DFT results

Zr₄Ru₃PtGe₄ (space group Pm)
functional: PET-OMat-S (machine-learned potential)
Voigt–Reuss–Hill shear modulus: 64.99 GPa
E_Hill: 172.3 GPa
maximum phonon frequency at Γ (simulation cell): 277.0 cm⁻¹
mixing energy relative to ZrRuGe and ZrPtGe in the Pnma structure: 0.765 meV per atom
isotropic Poisson ratio (VRH): 0.325
vL (polycrystal): 5.187 km/s

Mg₂HgZnSe₂S₂ (space group C2)
functional: r²SCAN
Voigt–Reuss–Hill shear modulus: 20.41 GPa
E_Hill: 54.80 GPa
maximum phonon frequency at Γ (simulation cell): 344.8 cm⁻¹
isotropic Poisson ratio (VRH): 0.343
vL (polycrystal): 4.311 km/s
transverse sound velocity vt of the polycrystalline aggregate: 2.109 km/s